DFT results

## Si0.5Ge0.5(100)-2×1:H (one per dimer atom) + O (6.5 per nm²), recoil ejection of O from the surface, single recoil event of 12.02 eV, O knocked outward at 0° to the surface normal, starting 1.21 Å below the highest atom, 2 O-Si bonds to the substrate, 1.22 nm² supercell at 0 K
r2SCAN molecular dynamics results
displacement of O along the outward surface normal after 71.88 fs: 3.50 angstrom
displacement of O along the outward surface normal after 99.82 fs: 4.00 angstrom